First-principles data

r²SCAN+U run on trigonal LaMnSbO6 in P312, no. 149 finished: density = 5.74 g/cm³, energy above competing phases = -44 meV/atom
r²SCAN+rVV10 run on orthorhombic intermetallic FeCo5 in Cmmm, no. 65 finished: density = 8.92 g/cm³, energy above competing phases = 59 meV/atom, cohesive energy = 4.99 eV/atom, states at Fermi level = 0.58 per eV per atom
r2SCAN run on hexagonal intermetallic PrPdIn in P-62m, no. 189 finished: density = 8.51 g/cm³, energy above competing phases = -47 meV/atom, states at Fermi level = 0.87 per eV per atom
r²SCAN+D4 run on 1T-IrTe2 finished: density = 10.14 g/cm³, energy above competing phases = 38 meV/atom, states at Fermi level = 0.57 per eV per atom [measured: density 10.3 g/cm³ (X-ray density)]
r2SCAN run on hexagonal V5P3N in P63/mcm, no. 193 finished: density = 5.84 g/cm³, energy above competing phases = 97 meV/atom, cohesive energy = 5.19 eV/atom, states at Fermi level = 0.59 per eV per atom
r2SCAN run on MgO (magnesium oxide), no spin finished: density = 3.60 g/cm³, cohesive energy = 5.25 eV/atom [measured: MgO (Fm-3m): cohesive energy 242 kcal/mol (heat of vaporization); MgO (magnesia, Fm-3m): density 3.58 g/cm³]
r2SCAN run on hexagonal GaTi4N3 (gallium titanium nitride) in P63/mmc, no. 194 finished: density = 5.64 g/cm³, energy above competing phases = -19 meV/atom, cohesive energy = 6.14 eV/atom, states at Fermi level = 0.18 per eV per atom
r2SCAN run on monoclinic GeIrSe in P21, no. 4 finished: density = 10.55 g/cm³, energy above competing phases = 42 meV/atom, cohesive energy = 4.96 eV/atom
r²SCANh run on tetragonal WCd8Ge7P16 in I-4, no. 82 finished: density = 4.83 g/cm³, energy above competing phases = 64 meV/atom
r²SCAN+rVV10 run on hexagonal Sc3Hf2Sb3 (scandium hafnium antimonide) in P63/mcm, no. 193 finished: density = 8.02 g/cm³, energy above competing phases = 29 meV/atom, cohesive energy = 5.14 eV/atom, states at Fermi level = 0.48 per eV per atom
r²SCAN+rVV10 run on Cu2CdSnTe2S2 in Fmm2 finished: density = 5.61 g/cm³, energy above competing phases = 58 meV/atom, cohesive energy = 3.37 eV/atom
r2SCAN run on tetragonal MnTaO4 (manganese tantalum oxide) in I41md, no. 109 finished: density = 7.45 g/cm³, energy above competing phases = 7 meV/atom, cohesive energy = 6.43 eV/atom
r2SCAN run on orthorhombic perovskite CdHfO3 finished: density = 9.05 g/cm³, energy above competing phases = 18 meV/atom, cohesive energy = 5.96 eV/atom
r2SCAN run on tetragonal intermetallic KPd4Sn2 in I4/mcm, no. 140 finished: density = 8.19 g/cm³, energy above competing phases = 19 meV/atom, cohesive energy = 3.85 eV/atom, states at Fermi level = 0.41 per eV per atom
rev-vdW-DF2 run on triclinic LaAsSe4 in P-1, no. 2 finished: density = 5.15 g/cm³, energy above competing phases = 169 meV/atom
PBEsol run on Pb7CdGa16Te16Se16 in C2 finished: density = 6.24 g/cm³, energy above competing phases = 30 meV/atom
r2SCAN run on Ba4Pd in P2/m finished: density = 3.98 g/cm³, energy above competing phases = -13 meV/atom, cohesive energy = 2.75 eV/atom, states at Fermi level = 0.47 per eV per atom
r²SCAN+rVV10 run on rhombohedral Li3TeSe3Cl in R3m, no. 160 finished: density = 3.46 g/cm³, energy above competing phases = 47 meV/atom, cohesive energy = 3.14 eV/atom
LDA run on Ti6C5 in C2/m finished: density = 4.95 g/cm³, energy above competing phases = -21 meV/atom, states at Fermi level = 0.28 per eV per atom
r2SCAN run on tetragonal intermetallic Ba5In4Bi5 in P4nc, no. 104 finished: density = 6.98 g/cm³, energy above competing phases = 18 meV/atom, cohesive energy = 3.07 eV/atom, states at Fermi level = 0.60 per eV per atom
r2SCAN run on HoMnAl in Imma finished: density = 6.96 g/cm³, energy above competing phases = -17 meV/atom, states at Fermi level = 0.79 per eV per atom
r2SCAN run on cubic intermetallic Li2AgSn in F-43m, no. 216 finished: density = 5.70 g/cm³, energy above competing phases = -28 meV/atom, cohesive energy = 2.69 eV/atom, states at Fermi level = 0.26 per eV per atom
r2SCAN run on monoclinic intermetallic Co16Ru47Cu in Cm, no. 8 finished: density = 11.71 g/cm³, energy above competing phases = 137 meV/atom, cohesive energy = 5.73 eV/atom, states at Fermi level = 0.95 per eV per atom
r2SCAN run on monoclinic TiOF in P21/c, no. 14 finished: density = 4.00 g/cm³, energy above competing phases = 11 meV/atom, cohesive energy = 6.17 eV/atom, states at Fermi level = 0.33 per eV per atom [measured: TiOF (rutile, P42/mnm): density 4.22 g/cm³ (X-ray density, X-ray cell)]